Cs5Ge3 (113) (P-4b2, no. 117) by r2SCAN meta-GGA (remark: perhaps lowered by a distortion) -> surface energy 0.09 J/m2